compound, symmetry, case, theory, result
In4 N8 Sb3 Y1, P3m1, -, DFT-HSE06, calculated E_gap 0.0 eV
rock-salt EuS, -, "under uniaxial strain of +1.6% in the [111] direction, other dimensions fixed", TPSS, average band velocity magnitude at EF 1.384 10⁵ m/s; largest on-site spin moment 6.409 μ_B